- orthorhombic zirconium disilicide [Cmcm], C49 phase (c < a < b setting), uniaxial tension along [001], lateral stresses relaxed: DFT-r2SCAN (remark: past the first instability in r2SCAN) interatomic distance for the most elongated Si–Si neighbor pair under 25% tensile strain 2.690 angstrom, interatomic distance for the most elongated Si–Si neighbor pair under 27.5% tensile strain 2.752 angstrom